First-principles data

| formula | space group | case | functional | E_surf [J/m2] |
|---|---|---|---|---|
| tetragonal LaNRu2Si2 | I4/mmm | (100)-oriented surface, film thickness 6.1 Å | DFT (PBEsol) | 2.1 |
| orthorhombic Cu2MgS2Se2Si | Fmm2 | (110)-oriented surface, film thickness 5.5 Å | HSE06 hybrid DFT | 0.5 |